Crystal; System; Functional; Remark; Result
Si2N2O; nitrogen recoil atom, sinoite structure, c < b < a, PKA bonded to 3 Si, 200-atom supercell, 0 K, recoil along [-0.82 0.89 1], 38° from the direction to a bonded neighbor, impact parameter 1.0 Å with the O atom 2.5 Å ahead, single trajectory, PKA energy 20.6 eV; HSE06 on r2SCAN geometries; not checked against measurements; energy stored in the relaxed damage 10.60 eV
hafnium oxide (HfO2); hafnium recoil atom, baddeleyite structure, monoclinic, a < b < c, β = 99°, O coordination 7, 192 atoms at 0 K, recoil vector about 3° from one bond line, heading away from that bonded atom, angle to nearest bond 16°, angle to the c axis 68°, passing the O atom 2.1 Å ahead at a distance of 0.6 Å; r2SCAN molecular dynamics; not checked against measurements; energy stored in the relaxed damage (after a recoil of 61.6 eV) 9.35 eV